Relaxed structures from a DFT study of N on O's site near the interface of amorphous HfO2 on amorphous InGaZn4O7

They can include metastable forms and reference structures, such as a clean host or a free molecule. Learned potentials proposed many of the starting structures, and made any amorphous part.

A periodic cell (Ga11Hf40In11NO156Zn44, charge +3), relaxed in r2SCAN:
263
Lattice="11 0 0 0 11 0 0 0 26.5684" pbc="T T T"
O 3.033 6.513 0.549
O 10.869 6.834 0.686
In 1.595 2.432 0.88
O 6.549 8.823 0.873
O 9.74 9.414 0.888
Zn 7.388 7.062 1.061
Zn 0.065 10.81 1.11
O 1.899 9.989 1.199
Zn 6.01 1.733 1.379
O 1.477 4.432 1.427
O 6.248 5.507 1.368
Zn 2.815 8.319 1.441
In 7.9 10.343 1.582
O 5.292 10.91 1.592
Zn 4.473 5.978 1.941
O 10.911 1.565 2.003
Zn 3.413 0.036 2.115
O 7.853 1.316 2.29
Zn 10.164 7.818 2.267
O 5.34 3.207 2.391
O 2.658 1.77 2.524
O 8.893 4.039 2.688
Zn 6.914 4.259 2.723
Zn 5.527 9.05 2.655
Ga 9.313 2.283 2.778
O 8.404 7.197 2.753
O 4.157 7.769 2.759
Zn 1.478 5.127 3.202
O 3.487 5.378 3.559
O 7.07 9.86 3.581
In 3.781 3.191 3.718
O 0.129 6.45 3.653
Zn 1.004 1.813 3.753
O 10.298 9.117 3.905
O 4.025 10.482 3.964
In 9.021 5.658 4.115
Zn 5.816 0.214 4.342
O 1.75 3.508 4.406
O 10.006 1.812 4.503
O 2.2 8.315 4.514
O 7.073 4.826 4.606
Ga 3.576 6.953 4.637
Zn 8.254 8.713 4.589
Zn 10.2 10.881 4.74
Ga 0.429 7.893 4.783
O 5.076 2.032 4.971
O 1.301 0.243 5.087
Ga 2.769 9.976 5.154
Zn 6.423 3.308 5.518
O 5.093 7.377 5.587
O 8.296 7.135 5.665
O 10.069 4.915 5.84
Zn 1.067 4.655 5.897
Zn 9.601 3.021 6.104
Zn 6.523 6.107 6.076
O 8.909 10.293 6.075
O 2.437 6.069 6.192
O 6.036 10.813 6.331
Ga 1.207 1.308 6.644
O 0.126 7.88 6.583
Zn 4.71 1.277 6.732
O 7.812 2.357 6.704
Zn 5.386 8.941 6.698
Ga 7.722 0.443 6.91
O 0.506 2.969 6.909
O 5.364 4.469 6.856
O 3.319 9.424 6.86
In 9.486 6.517 7.324
O 2.889 1.072 7.353
Zn 10.256 9.527 7.387
Zn 3.72 5.249 7.469
Zn 2.016 7.644 7.552
O 0.062 0.312 7.693
O 7.648 5.474 7.943
O 6.369 8.297 8.292
In 6.589 3.627 8.423
Ga 2.705 10.428 8.446
O 5.25 1.984 8.478
O 7.73 0.228 8.723
Zn 0.671 3.844 8.717
O 10.709 5.522 8.725
O 9.415 8.353 8.741
O 2.637 4.123 8.847
O 3.494 6.874 8.81
O 1.445 9.099 8.801
Zn 3.343 2.333 9.192
Ga 0.27 0.901 9.446
Zn 4.666 8.325 9.391
Zn 5.804 0.503 9.576
In 6.772 6.429 9.57
O 4.243 10.223 9.551
O 2.084 0.756 9.792
In 7.729 9.315 9.784
O 10.76 2.578 9.87
O 5.367 4.874 9.994
In 10.941 8.914 10.297
Zn 8.309 1.337 10.421
O 7.391 3.094 10.396
In 3.31 5.476 10.419
O 10.134 10.864 10.401
Ga 10.311 5.872 10.461
O 6.101 7.984 10.804
O 8.454 6.097 10.859
O 4.061 2.114 11.042
O 0.575 7.085 11.035
O 6.946 10.974 11.084
Zn 5.596 3.337 11.348
In 3.402 0.004 11.487
O 8.96 8.854 11.5
Zn 8.434 4.247 11.632
Zn 10.815 2.612 11.836
O 10.438 4.536 11.751
O 1.654 9.802 11.884
O 2.291 4.59 12.062
O 3.754 6.885 12.054
Zn 2.112 7.946 12.079
O 9.111 1.603 12.294
Zn 9.385 10.615 12.256
Zn 2.758 2.666 12.452
Zn 8.287 7.361 12.512
Ga 5.203 7.974 12.495
O 4.749 9.752 12.531
Zn 6.4 10.79 12.941
O 1.015 1.785 13.138
O 5.157 4.031 13.126
Zn 0.591 5.512 13.052
O 6.528 7.076 13.427
O 3.758 0.962 13.457
Zn 3.522 5.176 13.536
Zn 1.067 10.804 13.537
O 8.179 4.117 13.563
O 1.399 7.237 13.721
O 6.552 1.628 13.763
O 9.57 6.677 13.82
Ga 8.28 2.276 13.851
O 10.234 10.022 13.903
Zn 6.458 5.107 14.003
Zn 10.719 8.151 14.306
O 7.186 9.652 14.332
O 2.98 3.239 14.419
O 10.995 4.325 14.649
Zn 4.087 10.357 14.635
Hf 4.845 2.286 14.668
O 4.509 8.385 14.762
O 2.107 10.002 15.001
Hf 1.152 2.767 15.065
O 9.297 1.527 15.183
Hf 9.269 5.275 15.266
O 3.164 5.915 15.314
Hf 2.578 7.851 15.354
Hf 8.785 10.358 15.428
Hf 6.53 7.917 15.532
O 7.272 5.953 15.599
O 5.198 3.873 15.944
O 4.806 0.772 16.061
O 0.641 7.967 16.105
O 8.498 8.372 16.124
O 8.216 3.787 16.22
O 0.819 1.274 16.31
O 7.601 0.453 16.673
O 10.27 10.043 16.737
O 1.971 3.507 16.824
Hf 3.508 4.808 16.973
O 9.772 6.016 17.049
O 5.339 6.585 17.006
Hf 1.334 10.341 16.997
O 5.91 9.117 17.087
Hf 8.789 2.128 17.231
O 2.927 8.797 17.168
Hf 6.653 4.749 17.356
Hf 10.158 7.992 17.463
Hf 5.853 0.096 17.696
O 10.299 3.512 18.055
Hf 4.458 7.948 18.209
O 2.982 6.25 18.312
O 2.085 0.566 18.399
O 10.117 1.064 18.436
Hf 1.015 2.26 18.35
O 7.294 2.886 18.354
O 4.911 4.305 18.418
O 0.51 9.223 18.616
O 7.688 5.866 18.723
O 8.801 8.674 18.96
O 4.668 9.913 19.003
Hf 9.595 5.146 19.084
O 0.195 6.642 19.116
O 7.428 0.318 19.152
O 5.092 1.535 19.23
O 2.288 3.771 19.276
Hf 9.281 10.618 19.522
O 5.586 7.417 19.927
Hf 4.197 3.293 19.981
Hf 1.823 5.662 19.997
Hf 7.633 7.702 20.308
Hf 7.177 2.027 20.399
O 8.644 3.607 20.433
Hf 1.129 8.859 20.425
O 0.699 2.01 20.478
Hf 4.328 0.03 20.579
O 2.761 7.559 20.581
O 10.939 4.665 20.706
O 8.993 6.431 20.846
O 10.829 10.36 20.939
O 5.91 3.6 21.022
O 8.967 1.079 21.074
O 2.402 10.301 21.085
O 3.39 1.782 21.227
O 3.543 4.965 21.2
O 8.21 9.582 21.336
O 6.058 0.581 21.498
Hf 10.129 2.788 21.452
Hf 4.575 7.439 21.722
O 4.749 9.438 21.843
O 0.146 7.818 21.881
Hf 1.689 0.983 21.954
O 1.423 5.79 22.349
O 6.738 7.885 22.265
Hf 10.174 5.832 22.358
Hf 9.646 10.543 22.611
Hf 6.506 10.031 22.745
O 7.498 2.515 22.791
O 10.828 1.267 22.946
Hf 6.482 4.181 22.899
O 1.749 2.947 23.044
Hf 2.901 4.518 23.072
O 5.281 6.013 23.051
O 10.22 3.92 23.161
O 8.135 5.66 23.22
Hf 1.336 7.553 23.525
O 3.325 7.856 23.454
O 8.031 0.084 23.616
O 4.635 3.462 23.625
O 0.711 9.74 23.697
O 2.62 0.524 23.868
O 9.539 8.826 23.894
Hf 6.965 7.038 24.219
O 5.557 0.451 24.299
O 10.766 6.519 24.392
N 10.46 9.834 24.487
Hf 0.369 2.397 24.64
O 6.141 8.886 24.552
O 2.472 5.718 24.717
Hf 7.484 1.688 24.787
Hf 4.03 1.841 24.794
O 7.275 3.911 24.945
Zn 9.172 4.252 24.89
O 9.387 2.115 25.14
Hf 3.893 7.122 25.321
O 1.375 8.215 25.523
Hf 2.144 10.273 25.503
O 2.381 2.881 25.573
O 5.626 6.26 25.551
O 10.985 4.088 25.741
O 8.305 7.141 25.795
Hf 10.093 8.051 25.798
O 0.811 0.784 26.027
O 5.561 2.458 26.112
O 3.834 8.954 26.111
Hf 5.532 10.232 26.097
O 3.696 0.413 26.219
O 7.301 0.28 26.316
Zn 6.019 4.376 26.367
Hf 1.159 5.594 26.412

A periodic cell (Ga11Hf40In11NO156Zn44, charge +3), relaxed in r2SCAN:
263
Lattice="11 0 0 0 11 0 0 0 26.5684" pbc="T T T"
O 3.229 6.544 0.365
O 0.147 6.967 0.571
O 6.621 8.824 0.842
O 9.817 9.46 0.835
In 1.717 2.493 0.952
Zn 7.438 7.053 1.118
O 1.98 10.021 1.243
Zn 0.122 10.869 1.161
Zn 2.953 8.322 1.33
Zn 6.063 1.746 1.391
O 6.272 5.524 1.36
O 1.598 4.491 1.476
In 7.971 10.347 1.587
O 5.369 10.896 1.64
Zn 4.485 5.984 1.893
O 10.974 1.604 2.082
Zn 3.494 0.05 2.209
Zn 10.277 7.794 2.183
O 7.913 1.32 2.296
O 5.388 3.206 2.416
O 2.732 1.781 2.597
O 8.932 4.055 2.688
Zn 6.949 4.273 2.717
O 8.518 7.224 2.746
O 4.204 7.783 2.73
Zn 5.596 9.04 2.662
Ga 9.358 2.3 2.812
Zn 1.535 5.155 3.263
O 3.547 5.401 3.554
O 0.173 6.475 3.63
O 7.134 9.852 3.575
Zn 1.051 1.84 3.801
In 3.847 3.219 3.763
O 10.353 9.148 3.873
O 4.092 10.471 4.019
In 9.07 5.669 4.117
Zn 5.887 0.212 4.351
O 1.808 3.533 4.442
O 10.029 1.832 4.547
O 2.246 8.326 4.522
O 7.116 4.837 4.604
Ga 3.625 6.975 4.625
Zn 8.338 8.713 4.567
Zn 10.239 10.897 4.745
Ga 0.466 7.921 4.762
O 5.137 2.03 4.988
O 1.34 0.249 5.107
Ga 2.805 9.982 5.18
Zn 6.478 3.314 5.521
O 5.141 7.391 5.574
O 8.333 7.141 5.656
O 10.11 4.926 5.842
Zn 1.104 4.667 5.935
Zn 9.633 3.037 6.134
Zn 6.557 6.11 6.076
O 8.949 10.297 6.076
O 2.475 6.079 6.194
O 6.081 10.813 6.339
O 0.154 7.885 6.562
Ga 1.232 1.315 6.664
Zn 4.744 1.27 6.738
O 7.845 2.365 6.729
Zn 5.425 8.948 6.697
O 5.385 4.466 6.848
Ga 7.765 0.445 6.92
O 0.538 2.977 6.927
O 3.352 9.418 6.88
In 9.51 6.528 7.323
O 2.918 1.069 7.363
Zn 10.297 9.526 7.388
Zn 3.747 5.25 7.475
Zn 2.044 7.647 7.543
O 0.073 0.323 7.699
O 7.659 5.481 7.932
O 6.385 8.296 8.297
In 6.606 3.624 8.421
O 5.268 1.98 8.486
Ga 2.718 10.425 8.453
O 7.749 0.225 8.732
Zn 0.686 3.842 8.74
O 10.711 5.512 8.724
O 9.435 8.353 8.733
O 2.652 4.12 8.848
O 3.509 6.871 8.813
O 1.447 9.102 8.786
Zn 3.357 2.329 9.191
Zn 4.675 8.325 9.393
Ga 0.272 0.898 9.456
Zn 5.812 0.498 9.586
In 6.771 6.426 9.562
O 4.25 10.22 9.561
O 2.087 0.75 9.795
In 7.741 9.308 9.78
O 10.759 2.574 9.877
O 5.372 4.867 9.991
In 10.952 8.915 10.299
Zn 8.31 1.328 10.424
O 7.388 3.084 10.395
In 3.314 5.47 10.421
O 10.139 10.86 10.412
Ga 10.308 5.869 10.458
O 8.45 6.091 10.849
O 6.098 7.973 10.807
O 4.056 2.105 11.045
O 0.579 7.077 11.015
O 6.949 10.958 11.089
Zn 5.59 3.327 11.345
O 8.961 8.841 11.496
In 3.39 10.994 11.488
Zn 8.427 4.241 11.622
O 10.426 4.529 11.747
Zn 10.793 2.601 11.842
O 1.639 9.781 11.873
O 2.276 4.576 12.053
O 3.742 6.87 12.056
Zn 2.1 7.925 12.077
O 9.094 1.589 12.299
Zn 9.366 10.601 12.264
Zn 2.734 2.651 12.445
Zn 8.269 7.354 12.5
Ga 5.186 7.965 12.493
O 4.736 9.742 12.528
Zn 6.384 10.776 12.942
O 0.992 1.758 13.132
O 5.129 4.016 13.123
Zn 0.577 5.485 13.055
O 6.515 7.071 13.42
O 3.724 0.942 13.456
O 8.149 4.096 13.545
Zn 3.493 5.151 13.541
Zn 1.037 10.779 13.523
O 1.366 7.213 13.707
O 6.519 1.615 13.759
O 9.538 6.653 13.811
Ga 8.247 2.257 13.85
O 10.204 9.999 13.915
Zn 6.431 5.103 13.974
Zn 10.682 8.124 14.305
O 7.157 9.645 14.342
O 2.943 3.216 14.411
O 10.963 4.29 14.641
Zn 4.053 10.332 14.63
Hf 4.81 2.272 14.664
O 4.474 8.359 14.745
O 2.067 9.976 14.986
Hf 1.116 2.732 15.065
O 9.256 1.496 15.183
Hf 9.227 5.239 15.24
O 3.12 5.886 15.317
Hf 2.539 7.822 15.342
Hf 8.757 10.327 15.447
Hf 6.497 7.897 15.528
O 7.229 5.928 15.579
O 5.149 3.851 15.95
O 4.773 0.757 16.054
O 0.595 7.922 16.095
O 8.457 8.345 16.132
O 8.16 3.752 16.192
O 0.767 1.244 16.32
O 7.585 0.418 16.713
O 1.937 3.461 16.814
O 10.237 10 16.767
Hf 3.455 4.78 16.981
O 9.683 5.975 17.024
O 5.313 6.583 16.985
Hf 1.293 10.304 16.982
O 2.895 8.785 17.134
O 5.872 9.11 17.082
Hf 8.761 2.113 17.225
Hf 6.613 4.741 17.333
Hf 10.124 7.934 17.477
Hf 5.808 0.082 17.695
O 10.268 3.47 18.028
Hf 4.421 7.946 18.182
O 2.934 6.245 18.301
O 2.023 0.519 18.412
Hf 0.976 2.222 18.365
O 7.28 2.889 18.36
O 4.885 4.319 18.408
O 10.055 1.03 18.466
O 0.55 9.121 18.585
O 7.63 5.865 18.731
O 0.113 6.534 19.031
O 8.764 8.645 18.989
O 4.594 9.922 18.988
Hf 9.545 5.088 19.075
O 7.323 0.299 19.199
O 5.052 1.55 19.22
O 2.251 3.742 19.238
Hf 9.173 10.612 19.548
O 5.513 7.404 19.89
Hf 4.181 3.319 19.98
Hf 1.759 5.637 19.967
Hf 7.557 7.617 20.276
Hf 7.141 2.049 20.418
O 8.633 3.571 20.446
Hf 1.125 8.938 20.408
O 0.667 1.975 20.534
Hf 4.292 0.071 20.561
O 2.695 7.569 20.597
O 10.904 4.625 20.697
O 8.935 6.37 20.836
O 10.689 10.265 20.94
O 8.899 1.046 21.096
O 5.896 3.655 21.054
O 3.479 4.93 21.116
O 2.364 10.383 21.113
O 3.396 1.831 21.253
O 8.112 9.532 21.395
O 6.005 0.643 21.543
Hf 10.073 2.71 21.508
Hf 4.514 7.493 21.703
O 0.127 7.722 21.731
O 4.763 9.489 21.792
Hf 1.712 1.064 22.049
O 6.621 7.743 22.239
O 1.431 5.754 22.293
Hf 10.157 5.806 22.314
Hf 9.584 10.275 22.669
O 7.498 2.57 22.791
Hf 6.448 10.093 22.765
Hf 6.523 4.229 22.949
O 10.824 1.178 23.025
Hf 3.002 4.607 23.047
O 1.794 2.976 23.12
O 4.725 6.019 23.112
O 10.205 3.917 23.171
O 8.105 5.678 23.218
Hf 1.383 7.517 23.344
O 3.291 8.102 23.415
O 0.51 9.565 23.398
O 8.072 0.115 23.612
O 4.704 3.482 23.65
O 2.619 0.59 23.988
O 8.941 8.637 23.98
Hf 7.367 7.288 24.241
O 5.593 0.468 24.33
O 10.784 6.657 24.294
O 6.004 8.85 24.527
O 2.471 5.924 24.625
Hf 0.419 2.408 24.674
Hf 7.549 1.702 24.808
N 0.401 9.723 24.801
Hf 4.099 1.953 24.867
O 7.388 3.879 24.946
Zn 9.249 4.274 24.953
Hf 4.165 7.161 25.064
O 9.454 2.11 25.192
O 1.24 8.596 25.334
O 5.901 6.27 25.359
O 2.531 3.067 25.654
O 0.062 4.157 25.715
Hf 10.073 8.108 25.698
Hf 2.301 10.434 25.67
O 8.463 6.985 25.981
O 5.669 2.516 26.126
O 3.853 8.977 26.06
Hf 5.582 10.244 26.123
O 0.933 0.993 26.193
O 7.351 0.281 26.321
O 3.844 0.545 26.336
Zn 6.143 4.466 26.313
Hf 1.335 5.569 26.408

A periodic cell (Ga11Hf40In11NO156Zn44, charge +2, net moment 1 μB), relaxed in r2SCAN:
263
Lattice="11 0 0 0 11 0 0 0 26.5684" pbc="T T T"
O 3.218 6.483 0.438
O 0.269 6.699 0.771
O 6.593 8.791 0.805
In 1.784 2.173 0.885
O 9.827 9.286 0.945
Zn 7.405 7.011 1.059
Zn 0.155 10.687 1.124
Zn 2.874 8.283 1.249
O 1.97 9.973 1.223
Zn 6.069 1.668 1.364
O 6.292 5.46 1.439
O 1.726 4.194 1.534
In 7.96 10.275 1.509
O 5.286 10.851 1.554
Zn 4.519 5.988 1.931
O 0 1.464 1.999
Zn 3.447 10.889 2.209
O 7.938 1.232 2.254
Zn 10.303 7.727 2.318
O 5.43 3.1 2.449
O 2.748 1.652 2.615
Zn 5.579 9.005 2.608
O 8.956 3.959 2.712
Zn 6.978 4.179 2.741
O 8.519 7.11 2.698
O 4.16 7.774 2.717
Ga 9.393 2.201 2.755
Zn 1.542 5.058 3.238
O 7.119 9.805 3.544
O 3.549 5.356 3.562
In 3.842 3.151 3.729
O 0.204 6.384 3.696
Zn 1.063 1.773 3.767
O 10.353 9.053 3.949
O 4.104 10.409 4.031
In 9.059 5.608 4.12
Zn 5.886 0.16 4.358
O 10.07 1.761 4.5
O 1.824 3.454 4.455
O 7.119 4.781 4.623
Ga 3.624 6.945 4.608
O 2.245 8.288 4.558
Zn 8.308 8.707 4.607
Ga 0.487 7.835 4.828
Zn 10.263 10.83 4.766
O 5.124 1.982 4.999
O 1.35 0.2 5.115
Ga 2.816 9.943 5.199
Zn 6.46 3.265 5.536
O 5.13 7.355 5.578
O 8.324 7.106 5.652
Zn 1.099 4.628 5.916
O 10.093 4.881 5.855
Zn 9.636 2.981 6.1
Zn 6.546 6.072 6.07
O 8.943 10.255 6.087
O 2.457 6.043 6.201
O 6.081 10.77 6.343
O 0.153 7.838 6.617
Zn 4.744 1.227 6.747
Ga 1.24 1.292 6.651
O 7.855 2.319 6.705
Zn 5.411 8.909 6.708
Ga 7.76 0.411 6.93
O 0.534 2.948 6.918
O 5.379 4.447 6.859
O 3.352 9.399 6.909
In 9.491 6.501 7.334
O 2.916 1.052 7.375
Zn 10.303 9.496 7.426
Zn 3.731 5.227 7.476
Zn 2.03 7.621 7.578
O 0.066 0.307 7.681
O 7.647 5.47 7.955
O 6.373 8.286 8.314
In 6.587 3.624 8.443
O 5.264 1.968 8.482
Ga 2.701 10.419 8.473
O 7.727 0.215 8.742
Zn 0.672 3.846 8.722
O 10.722 5.529 8.735
O 3.5 6.872 8.818
O 9.427 8.336 8.763
O 1.422 9.104 8.799
O 2.64 4.115 8.86
Zn 3.35 2.324 9.192
Ga 0.243 0.906 9.432
Zn 4.662 8.332 9.416
Zn 5.773 0.507 9.627
In 6.763 6.434 9.582
O 4.216 10.219 9.6
O 2.055 0.761 9.801
O 10.686 2.58 9.809
In 7.739 9.311 9.797
O 5.359 4.875 10.009
Zn 8.29 1.331 10.431
O 7.375 3.093 10.411
In 3.299 5.495 10.435
In 10.967 8.936 10.355
O 10.108 10.875 10.394
Ga 10.301 5.9 10.462
O 6.08 7.985 10.823
O 8.443 6.11 10.865
O 4.081 2.085 11.032
O 0.568 7.087 11.069
O 6.928 10.966 11.1
Zn 5.583 3.339 11.374
O 8.96 8.857 11.509
In 3.324 10.984 11.527
Zn 8.419 4.258 11.634
O 10.415 4.541 11.727
Zn 10.761 2.617 11.77
O 1.579 9.781 11.908
O 2.28 4.594 12.049
O 3.725 6.888 12.078
Zn 2.08 7.946 12.189
O 9.075 1.605 12.316
Zn 9.386 10.628 12.261
Zn 2.741 2.674 12.382
Zn 8.292 7.377 12.536
Ga 5.181 7.96 12.518
O 4.706 9.735 12.566
Zn 6.357 10.805 12.947
O 1.022 1.804 12.955
Zn 0.543 5.471 13.07
O 5.125 4.026 13.154
O 6.533 7.073 13.418
O 3.72 0.938 13.462
O 8.147 4.121 13.558
Zn 3.463 5.144 13.581
Zn 1.025 10.861 13.678
O 6.519 1.64 13.782
O 1.378 7.134 13.79
Ga 8.254 2.288 13.885
O 9.543 6.67 13.861
O 10.184 9.993 13.904
Zn 6.443 5.125 13.962
Zn 10.722 8.137 14.33
O 7.13 9.647 14.317
O 2.928 3.22 14.379
O 10.906 4.274 14.621
Zn 4.054 10.275 14.6
Hf 4.785 2.266 14.673
O 4.489 8.262 14.772
O 2.153 9.737 14.875
Hf 1.101 2.69 14.953
O 9.293 1.564 15.221
Hf 9.229 5.247 15.292
O 3.104 5.781 15.399
Hf 2.563 7.737 15.443
Hf 8.723 10.376 15.397
Hf 6.479 7.901 15.541
O 0.953 0.87 15.614
O 7.217 5.934 15.59
O 4.722 0.74 16.05
O 5.077 3.804 16.038
O 8.438 8.384 16.118
O 8.132 3.775 16.232
O 0.608 7.994 16.162
O 7.487 0.518 16.563
O 10.195 10.045 16.691
O 1.805 3.302 16.781
Hf 1.275 10.286 16.853
O 5.376 6.663 17.04
Hf 3.348 4.641 17.061
O 9.723 6.034 17.066
O 5.86 9.171 17.068
O 2.882 8.832 17.199
Hf 8.663 2.121 17.289
Hf 6.569 4.809 17.366
Hf 10.059 8.036 17.466
Hf 5.798 0.138 17.665
O 1.919 0.672 18.131
O 10.224 3.542 18.099
O 2.914 6.281 18.226
Hf 4.438 8.004 18.213
O 10.145 1.091 18.323
O 7.269 3.057 18.431
Hf 0.913 2.318 18.493
O 4.85 4.378 18.464
O 0.357 9.34 18.632
O 7.639 5.96 18.752
O 8.701 8.766 18.916
O 7.51 0.526 19.01
O 4.682 9.976 19.024
O 2.31 3.865 19.142
Hf 9.543 5.179 19.12
O 0.157 6.73 19.138
O 5.072 1.605 19.225
Hf 9.295 10.69 19.535
Hf 1.81 5.768 19.94
O 5.506 7.462 19.921
Hf 4.165 3.337 20.036
Hf 7.583 7.707 20.233
Hf 7.198 2.143 20.414
Hf 1.088 8.946 20.38
O 0.723 2.06 20.528
O 8.647 3.732 20.52
O 2.717 7.638 20.524
Hf 4.359 0.126 20.595
O 10.964 4.703 20.697
O 8.992 6.509 20.826
O 2.427 10.377 20.876
O 10.889 10.532 20.944
O 8.981 1.215 20.974
O 5.871 3.703 21.052
O 3.343 1.817 21.234
O 3.439 4.997 21.192
O 8.275 9.675 21.263
O 6.151 0.614 21.446
Hf 10.139 2.832 21.509
Hf 4.549 7.611 21.755
O 10.924 8.094 21.894
O 4.75 9.582 21.922
Hf 1.629 0.86 22.023
O 6.691 7.95 22.155
Hf 10.162 5.904 22.334
O 1.331 6.011 22.323
Hf 6.63 10.08 22.7
Hf 9.782 10.329 22.681
O 7.421 2.594 22.789
Hf 6.434 4.267 22.94
O 10.758 1.264 23
O 1.585 3.042 23.029
Hf 2.739 4.602 23.033
O 7.994 5.694 23.14
O 10.126 4.017 23.191
O 5.15 6.24 23.208
O 1.049 9.975 23.34
O 3.214 7.958 23.396
O 8.153 0.192 23.532
Hf 1.208 7.876 23.477
O 4.528 3.62 23.637
O 8.653 8.66 23.707
O 2.743 0.737 23.81
Hf 7.092 7.163 24.215
O 5.604 0.559 24.3
O 10.645 6.711 24.252
O 6.04 8.925 24.491
N 9.596 9.234 24.505
Hf 0.309 2.473 24.658
O 2.501 5.749 24.713
Hf 7.523 1.707 24.75
Hf 4.1 1.968 24.821
O 7.282 3.916 24.943
Zn 9.141 4.381 24.956
Hf 4.04 7.101 25.114
O 9.39 2.176 25.214
Hf 2.147 10.364 25.279
O 1.139 8.524 25.448
O 2.349 3.021 25.63
O 5.79 6.338 25.603
O 10.96 4.226 25.712
O 8.406 6.896 25.861
O 0.816 0.777 25.952
Hf 10.203 7.781 25.974
O 3.785 8.954 25.954
Hf 5.49 10.254 26.047
O 3.672 0.483 26.181
O 5.561 2.534 26.166
O 7.285 0.284 26.293
Zn 6.077 4.444 26.375
Hf 1.463 5.305 26.509
